DFT results

r²SCAN gives MnNi2RhSe8 in C2/m (remark: not the ground state; doubtful: it includes the strain energy of another functional's geometry) an energy of mixing from RhNi3Se8 and RhMn3Se8 in the P-3m1 structure of 15.46 meV/atom.